O3-sodium cobalt oxide was studied in PET-OMAD-S (machine-learned potential), where its volume equals 9.3 Å³ per atom.